the Bethe-Salpeter equation for an X-ray absorption spectrum (on r²SCAN's bands) predicts that ZnC3H9P2O6N·H2O [P-1] (remark: at one of P's 2 sites) has a BSE absorption cross-section at the first P K-edge peak of 0.66 Mb.

the Bethe-Salpeter equation for an X-ray absorption spectrum (on r²SCAN's bands) gives BF6P [P213] (element: P) a BSE absorption cross-section at the first P K-edge peak of 1.28 Mb.